According to DFT-HSE06, tetragonal ZrTi₂Al₂ (P4/mbm) has a calculated band gap of 0.00 eV. At the DFT-HSE06 level, rhombohedral InGa₃Al₄N₈ (R3m) shows a calculated band gap of 2.50 eV. According to PBEsol+D3(BJ), AlN (F-43m) (-1% uniaxial strain along [111]) has an energy relative to the unstrained cell of 1.429 meV/atom and a uniaxial stress, positive in tension of -4.202 GPa. According to PET-OMat-S (machine-learned potential), Cd2HgZnS4 (R3m) (+1% uniaxial strain along [1-100]) has a volume of 24.9 Å³/atom. According to DFT-HSE06, tetragonal Mn₂CoAl (P4mm) (remark: doubtful: it relaxed to a cell whose proportions differ from the given one's by over 8%) has a formation energy of -0.18 eV/atom. According to DFT-PBEsol, orthorhombic Cu₂CdHfSe₂Te₂ (Fmm2) (remark: without LO-TO splitting) has a highest zone-center phonon of 229 cm-1. According to SG4, orthorhombic Ag₂POF₅ (Imm2) (remark: doubtful) has a hole mass (harmonic mean over directions) of 8.690 m_e. At the PET-MAD-S 1.6 (machine-learned potential) level, trigonal Pb₂SnSSe₂ (P3̄m1) ((101̄0) biaxial strain, ε = -2%) shows an energy relative to the unstrained cell of 5.038 meV/atom and a mean in-plane stress, positive in tension of -1.492 GPa. At the DFT-PBEsol level, Be2Si2N3Sb (C2) shows a volume of 13.7 Å³/atom. According to PET-OMAD-S (machine-learned potential), cubic HfZr₃Ir₄As₄ (P4̄3m) has a volume of 18.9 Å³/atom. According to DFT-r2SCAN, tetragonal MgCdHg₂S₄ (I4̄2m) (remark: without LO-TO splitting) has a highest zone-center phonon of 334 cm-1. According to DFT-HSE06, Cs2SeF2Br2Cl2 (Fmmm) (remark: doubtful: it includes the strain energy of another functional's geometry) has an energy of mixing from Cs2SeF2Cl4 and Cs2SeF2Br4 in the I4/mmm structure of 1.300 meV/atom. According to DFT-PBEsol, tetragonal Ba₃CuN₂O (P4/mmm) has a calculated band gap of 0.00 eV. According to DFT-HSE06, MgCuPd2 (P4/mmm) has a formation energy of -0.62 eV/atom. According to DFT-PBEsol, tetragonal RhCu₂In (P4/mmm) (under uniaxial strain of +1.2% in the [001] direction) has a density of states within about 0.2 eV of the Fermi level of 0.238 states/eV per atom, a mean Fermi velocity of 6.761 10⁵ m/s, an energy relative to the unstrained cell of 0.843 meV/atom and a uniaxial stress, positive in tension of 1.635 GPa. At the DFT-HSE06 level, tetragonal HfNb₃Zn₄ (I4/mmm) shows a lowest optical phonon at the zone centre (negative if imaginary) of 50.57 cm⁻¹. At the optB88-vdW level, NiCu3Ag2 (P-3m1) shows a density of states within about 0.2 eV of the Fermi level of 0.477 states/eV per atom. According to DFT-PBEsol, Zr4CoPd (P4/mmm) has a magnetic moment of 0.07 μB/atom. At the DFT-PBEsol level, tetragonal MgLiCuSnS₄ (I4̄) ((001) biaxial strain, ε = +3%) (remark: without LO-TO splitting) shows a highest zone-center phonon of 375 cm-1. At the MVS level, trigonal TaWMo₂S₈ (P3m1) ((0001) biaxial strain, ε = +1%) shows a density of states within about 0.4 eV of the Fermi level of 0.173 states/eV per atom. According to PET-OMat-S (machine-learned potential), rhombohedral CaTaN₂ (R3̄m) has a shear modulus (Hill average) of 137.3 GPa, a Young's modulus (Hill average) of 331.4 GPa, an elastic constant C11 of 383.1 GPa, an elastic constant C12 of 94.32 GPa, an elastic constant C13 of 99.97 GPa and an elastic constant C33 of 344.2 GPa. At the DFT-HSE06 level, tetragonal RhAu₂Zn₃ (P4/mmm) shows a density of states within about 0.4 eV of the Fermi level of 0.204 states/eV per atom. According to PET-OMAD-S (machine-learned potential), tetragonal In₂Al₂PBi₃ (P4̄m2) has a formation energy of 0.05 eV/atom. At the DFT-r2SCAN level, monoclinic Mg₂LiAlSe₄ (Cm) shows a volume of 24.8 Å³/atom. According to DFT-r2SCAN, alpha-Sn (Fd-3m) (+2% biaxial strain in the (111) plane, other dimensions held) has a density of states within about 0.2 eV of the Fermi level of 0.050 states/eV per atom, an energy relative to the unstrained cell of 8.786 meV/atom and a mean in-plane stress, positive in tension of 1.897 GPa. According to DFT-HSE06, Mg3TaPd4 (P4/mmm) has a calculated band gap of 0.00 eV. According to DFT-PBEsol, hexagonal YAgSn (P6̄m2) has an elastic Debye temperature of 288.8 K. According to DFT-r2SCAN, Ba2Ta2Se2OF2 (I4/mmm) has a volume of 19.5 Å³/atom. At the DFT-r2SCAN level, tetragonal B₇N₅P₂ (I4̄m2) shows an electron effective mass of 0.89 m_e. According to DFT-PBEsol, tetragonal SrAg₂S₂ (I4/mmm) has an elastic constant C33 of 115.3 GPa, an elastic constant C44 of 7.55 GPa, a Poisson's ratio (Hill average) of 0.373, a longitudinal speed of sound in a polycrystal of 3.989 km/s, a transverse speed of sound in a polycrystal of 1.793 km/s and an elastic Debye temperature of 220.1 K. At the DFT-r2SCAN level, tetragonal HfSnO₄ (I4̄m2) shows a lattice constant a of 3.962 Å, a lattice constant c of 10.62 Å, a density of 7.199 g/cm³, a mean distance to the nearest neighbour of 2.051 Å and a mean distance from Sn to its 6 nearest neighbours of 2.064 Å. At the DFT-PBEsol level, hexagonal Ba₃SrGa₄Si₄ (P6̄m2) (uniaxial ε_[0001] = -2.25%, ε⊥ = 0) (remark: without LO-TO splitting) shows a highest zone-center phonon of 357 cm-1.